First-principles data

zinc-blende BeSe (space group F-43m, #216); DFT (LDA); average volume per atom: 16.5 Å^3/atom
TlBaO6I (space group P312, #149); DFT-PBEsol; min. optical phonon freq. at Γ (imag. as negative): 61.47 cm^-1
KSeO2F (space group P21/m); DFT-r2SCAN; formation energy: -1.65 eV/atom
SnSc4N2S (space group P-6m2, #187); PET-MAD-S 1.6 (machine-learned potential); elastic tensor component C44: 95.73 GPa; Poisson's ratio (Voigt–Reuss–Hill average): 0.186; longitudinal sound velocity v_l (polycrystalline): 7.123 km s⁻¹; transverse acoustic velocity v_T in polycrystalline form: 4.424 km s⁻¹; Debye temperature from elastic constants: 582.7 K
La-Co-Cd compound LaCoCd5 (space group P4/mmm, #123), using the LaCoIn5 cell parameters; WC; electronic DOS in a window of about ±0.2 eV centered on the Fermi energy: 1.040 states/eV per atom; spin polarisation of the electronic states near the Fermi level: -20.26 %; largest local spin magnetic moment μ_spin: 1.056 μB
Sr-Mg-Ag compound SrMg2Ag3 (space group P6/mmm, #191); MACE-MPA-0 (machine-learned potential); average volume per atom: 23.6 Å^3/atom
thortveitite (Sc2Si2O7); DFT-r2SCAN; formation energy: -3.45 eV/atom
tantalum niobium carbide (TaNb2C3) (space group P4/nmm, #129); DFT-PBEsol (remark: without LO-TO splitting); maximum zone-center phonon frequency (no LO-TO splitting): 625 cm^-1